Computed values

r²SCAN gives AgGeS₃Sc [Pnma] a mean Bader basin volume (Ag) of 20.9 Å³, a mean Bader basin volume (Sc) of 10.6 Å³, a mean Bader basin volume (Ge) of 18.3 Å³ and a mean Bader basin volume (S) of 25.2 Å³.
r²SCAN predicts that Ge₂Ni₉Sb [P4/mmm] has a mean Bader basin volume (Ni) of 10.9 Å³, a mean Bader basin volume (Ge) of 12.6 Å³ and a mean Bader basin volume (Sb) of 15.6 Å³.
r²SCAN gives CaNi9Sn2 [P4/mbm] a mean Bader basin volume (Ca) of 12.4 Å³, a mean Bader basin volume (Ni) of 12.6 Å³ and a mean Bader basin volume (Sn) of 17.9 Å³.
r²SCAN gives RbK2GeF8 [P2/m] a mean Bader basin volume (Rb) of 26.7 Å³, a mean Bader basin volume (K) of 18.1 Å³, a mean Bader basin volume (Ge) of 5.4 Å³ and a mean Bader basin volume (F) of 15.1 Å³.